Calculated properties

With r2SCAN+rVV10, we obtain for a film of cubic HfC(100) on orthorhombic Te2SO7(010) (remark: this method failed a lab check: work of separation) a work of separation of 0.429 J/m².
With r2SCAN+rVV10, we obtain for Fm-3m ScB12(100) on I-4 ZnAl2Te4(100) (remark: this method failed a lab check: work of separation) a work of separation of 0.403 J/m².
With r2SCAN+rVV10, we obtain for a film of body-centered cubic Na(110) on cubic YSe(100) a work of separation of 0.488 J/m², a shortest distance across of 2.92 Å and a contact potential of 0.240 eV.
With r2SCAN+rVV10, we obtain for a film of B2 HoHg(110) on cubic TaN(100) a work of separation of 2.34 J/m², a shortest distance across of 2.36 Å and a contact potential of 0.808 eV.